Simulation summary

InGaZnO<sub>4</sub> in the amorphous state, Zn atom (bonded to 4 O; 2.50 Å from the defect) at interstitial H (charge +1; as a hydroxyl; nearest metals Zn at 2.5 Å, Ga at 2.5 Å, In at 2.6 Å, Zn at 2.6 Å and In at 2.9 Å) by LAK on r2SCAN geometries (remark: such values missed their lab check; a learned potential made the glass; includes a lasting rearrangement of the glass) => ⁶⁷Zn quadrupole coupling C_Q (eQV_zz/h) 21.4 MHz
In-Ga-Zn oxide (amorphous, 1:1:4 metal atomic ratio), Zn atom (bonded to 4 O; 3.75 Å from the defect) at interstitial H (charge -1; as H on metal; nearest metals Zn at 1.7 Å, In at 1.9 Å, Zn at 2.5 Å, In at 2.9 Å and Zn at 3.2 Å) by HSE06 on r2SCAN geometries (remark: such values missed their lab check; a learned potential made the glass; usually not the lowest form at this charge) => ⁶⁷Zn quadrupole coupling C_Q (eQV_zz/h) 11.9 MHz
amorphous In-Zn oxide (In:Zn = 1:3), Zn atom (bonded to 4 O; 2.91 Å from the defect) at interstitial H (charge -1; as a hydroxyl; nearest metals Zn at 2.6 Å, In at 2.7 Å, In at 2.8 Å, Zn at 2.9 Å and Zn at 2.9 Å) by LAK on r2SCAN geometries (remark: such values missed their lab check; a learned potential made the glass; it may ionize in a larger cell; metals trap two of the electrons, and in HSE06 such forms are almost never as stable as charge +1) => ⁶⁷Zn quadrupole coupling C_Q (eQV_zz/h) -18.0 MHz
In-Ga-Zn oxide (amorphous, 4:1:1 metal atomic ratio), Zn atom (bonded to 5 O; to 4 O without the defect; 2.66 Å from the defect) at interstitial H (charge -1; as a hydroxyl; nearest metals Ga at 2.3 Å, In at 2.4 Å, In at 2.6 Å, Zn at 2.7 Å and In at 2.7 Å) by LAK on r2SCAN geometries (remark: such values missed their lab check; a learned potential made the glass; metals trap two of the electrons, and in HSE06 such forms are almost never as stable as charge +1) => ⁶⁷Zn quadrupole coupling C_Q (eQV_zz/h) 31.3 MHz
amorphous In-Ga-Zn oxide (In:Ga:Zn = 2:1:1), Zn atom (bonded to 5 O; 3.12 Å from the defect) at an O vacancy (charge +2; the missing O was bonded to 2 In and 2 Ga; nearest metals In at 2.2 Å, In at 2.5 Å, Ga at 2.5 Å, Ga at 2.6 Å and In at 3.0 Å) by LAK on r2SCAN geometries (remark: such values missed their lab check; a learned potential made the glass; includes a lasting rearrangement of the glass) => ⁶⁷Zn quadrupole coupling C_Q (eQV_zz/h) -20.0 MHz
In-Ga-Zn oxide (amorphous, 1:3:2 metal atomic ratio), Zn atom (bonded to 4 O at 1.95 to 1.99 Å), defect-free, quenched sample 2 by r2SCAN with semicore states (remark: such values missed their lab check; a learned potential made the glass; the sign means little, as η is near 1) => ⁶⁷Zn quadrupole coupling C_Q (eQV_zz/h) 11.4 MHz
Ga-Zn-O in the amorphous phase (Ga:Zn at. ratio 5:1), Zn atom (bonded to 4 O; 3.56 Å from the defect) at an O vacancy (charge 0; the missing O was bonded to 3 Ga; nearest metals Ga at 1.5 Å, Ga at 1.9 Å, Ga at 2.5 Å, Ga at 3.1 Å and Ga at 3.5 Å) by LAK on r2SCAN geometries (remark: such values missed their lab check; a learned potential made the glass; the sign means little, as η is near 1) => ⁶⁷Zn quadrupole coupling C_Q (eQV_zz/h) -24.2 MHz
amorphous In-Ga-Zn oxide (In:Ga:Zn = 3:1:2), Zn atom (bonded to 3 O; 3.22 Å from the defect) at interstitial H (charge -1; as H on metal; nearest metals Zn at 1.7 Å, Ga at 1.8 Å, In at 2.6 Å, Ga at 3.2 Å and Zn at 3.2 Å) by HSE06 on r2SCAN geometries (remark: such values missed their lab check; a learned potential made the glass; usually not the lowest form at this charge) => ⁶⁷Zn quadrupole coupling C_Q (eQV_zz/h) -53.3 MHz
In-Ga-Zn oxide (amorphous, 1:3:6 metal atomic ratio), Zn atom (bonded to 4 O; 2.52 Å from the defect) at an O vacancy holding one H (charge -1; as H on metal; the missing O was bonded to 1 Ga and 3 Zn; nearest metals Ga at 1.7 Å, Zn at 2.0 Å, Zn at 2.7 Å, Zn at 3.1 Å and Zn at 3.2 Å) by HSE06 on r2SCAN geometries (remark: such values missed their lab check; a learned potential made the glass; it may ionize in a larger cell; metals trap two of the electrons, and in HSE06 such forms are almost never as stable as charge +1) => ⁶⁷Zn quadrupole coupling C_Q (eQV_zz/h) 23.0 MHz
In-Zn-O in the amorphous phase (In:Zn at. ratio 1:2), Zn atom (bonded to 3 O and 1 H; to 4 O without the defect; 1.76 Å from the defect) at an O vacancy holding one H (charge +1; as H on metal; the missing O was bonded to 1 In and 3 Zn; nearest metals Zn at 1.6 Å, Zn at 2.3 Å, In at 2.3 Å, Zn at 2.9 Å and Zn at 3.6 Å) by r2SCAN meta-GGA (remark: such values missed their lab check; a learned potential made the glass; includes a lasting rearrangement of the glass) => ⁶⁷Zn quadrupole coupling C_Q (eQV_zz/h) 13.3 MHz, EFG asymmetry parameter η 0.80
In-Ga-Zn oxide (amorphous, 1:1:2 metal atomic ratio), Zn atom (bonded to 5 O at 1.92 to 2.23 Å), defect-free, quenched sample 2 by HSE06 on r2SCAN geometries (remark: such values missed their lab check; a learned potential made the glass) => ⁶⁷Zn quadrupole coupling C_Q (eQV_zz/h) -18.7 MHz
In-Ga-Zn oxide (amorphous, 5:1:6 metal atomic ratio), Zn atom (bonded to 5 O; 3.71 Å from the defect) at an O vacancy holding one H (charge -1; as H on metal; the missing O was bonded to 1 In, 1 Ga and 1 Zn; nearest metals In at 1.7 Å, In at 2.0 Å, In at 2.3 Å, Zn at 2.3 Å and Zn at 3.7 Å) by HSE06 on r2SCAN geometries (remark: such values missed their lab check; a learned potential made the glass; the structure isn't a minimum in HSE06; metals trap two of the electrons, and in HSE06 such forms are almost never as stable as charge +1) => ⁶⁷Zn quadrupole coupling C_Q (eQV_zz/h) -13.8 MHz
Ga-Zn-O in the amorphous phase (Ga:Zn at. ratio 1:2), Zn atom (bonded to 3 O and 1 H; to 4 O without the defect; 1.71 Å from the defect) at an O vacancy holding one H (charge +1; as H on metal; the missing O was bonded to 1 Ga and 3 Zn; nearest metals Ga at 1.8 Å, Zn at 1.9 Å, Zn at 2.4 Å, Zn at 3.0 Å and Zn at 3.2 Å) by HSE06 on r2SCAN geometries (remark: such values missed their lab check; a learned potential made the glass) => ⁶⁷Zn quadrupole coupling C_Q (eQV_zz/h) -33.4 MHz
In-Zn-O in the amorphous phase (In:Zn at. ratio 1:5), Zn atom (bonded to 3 O; to 4 O without the defect; 2.64 Å from the defect) at an O vacancy holding one H (charge +1; as H on metal; the missing O was bonded to 4 Zn; nearest metals Zn at 2.0 Å, Zn at 2.1 Å, Zn at 2.2 Å, Zn at 2.6 Å and Zn at 3.6 Å) by HSE06 on r2SCAN geometries (remark: such values missed their lab check; a learned potential made the glass; includes a lasting rearrangement of the glass) => ⁶⁷Zn quadrupole coupling C_Q (eQV_zz/h) 49.0 MHz
In-Ga-Zn oxide (amorphous, 4:2:3 metal atomic ratio), Zn atom (bonded to 4 O; 3.40 Å from the defect) at an O vacancy (charge 0; the missing O was bonded to 3 In and 1 Zn; nearest metals Zn at 1.8 Å, In at 2.1 Å, In at 2.6 Å, In at 2.7 Å and Ga at 3.1 Å) by HSE06 on r2SCAN geometries (remark: such values missed their lab check; a learned potential made the glass) => ⁶⁷Zn quadrupole coupling C_Q (eQV_zz/h) 24.2 MHz
Ga-Zn-O in the amorphous phase (Ga:Zn at. ratio 1:5), Zn atom (with a share of the trapped electrons; neighbours O at 1.94, 2.00 and 2.16 Å; nearest metal Zn at 2.54 Å; 3.7 Å from the defect) at interstitial H (charge -1; as a hydroxyl; nearest metals Zn at 2.4 Å, Zn at 2.4 Å, Zn at 2.6 Å, Zn at 2.6 Å and Zn at 3.3 Å) by HSE06 on r2SCAN geometries (remark: such values missed their lab check; a learned potential made the glass; it may ionize in a larger cell; metals trap two of the electrons, and in HSE06 such forms are almost never as stable as charge +1; includes a lasting rearrangement of the glass) => ⁶⁷Zn quadrupole coupling C_Q (eQV_zz/h) 19.5 MHz, EFG asymmetry parameter η 0.87
In-Ga-Zn oxide (amorphous, 5:1:3 metal atomic ratio), Zn atom (bonded to 3 O; to 4 O without the defect; 1.77 Å from the defect) at an O vacancy (charge 0; the missing O was bonded to 2 In and 2 Zn; nearest metals In at 1.4 Å, Zn at 1.8 Å, Zn at 2.6 Å, In at 2.6 Å and Zn at 3.1 Å) by LAK on r2SCAN geometries (remark: such values missed their lab check; a learned potential made the glass) => ⁶⁷Zn quadrupole coupling C_Q (eQV_zz/h) -6.9 MHz
In-Zn-O in the amorphous phase (In:Zn at. ratio 1:1), Zn atom (bonded to 4 O; 3.02 Å from the defect) at interstitial H (charge -1; as a hydroxyl; nearest metals Zn at 2.5 Å, Zn at 2.6 Å, Zn at 2.7 Å, In at 2.8 Å and Zn at 3.0 Å) by HSE06 on r2SCAN geometries (remark: such values missed their lab check; a learned potential made the glass; it may ionize in a larger cell; metals trap two of the electrons, and in HSE06 such forms are almost never as stable as charge +1; includes a lasting rearrangement of the glass) => ⁶⁷Zn quadrupole coupling C_Q (eQV_zz/h) 33.9 MHz
In-Ga-Zn oxide (amorphous, 3:1:1 metal atomic ratio), Zn atom (bonded to 5 O; 3.16 Å from the defect) at interstitial H (charge +1; as a hydroxyl; nearest metals Ga at 2.6 Å, In at 2.6 Å, In at 2.6 Å, In at 3.0 Å and Zn at 3.2 Å) by LAK on r2SCAN geometries (remark: such values missed their lab check; a learned potential made the glass; the sign means little, as η is near 1) => ⁶⁷Zn quadrupole coupling C_Q (eQV_zz/h) 21.9 MHz
Ga-Zn-O in the amorphous phase (Ga:Zn at. ratio 1:1), Zn atom (bonded to 4 O at 1.93 to 2.04 Å), defect-free, quenched sample 1 by LAK on r2SCAN geometries (remark: such values missed their lab check; a learned potential made the glass) => ⁶⁷Zn quadrupole coupling C_Q (eQV_zz/h) 16.4 MHz